[AM05] CaSO (space group Imm2): hole effective mass (harmonic mean over directions) = 1.205 m_e